First-principles data

When Na4CaTeI4 [No. 139] is calculated with r²SCAN, the modulus of elasticity in shear is 13 GPa and the E-modulus is 32 GPa.
We ran r2SCAN+rVV10 on CsCuGaAt5 [No. 143] and found that its computed bandgap is 1.1 eV.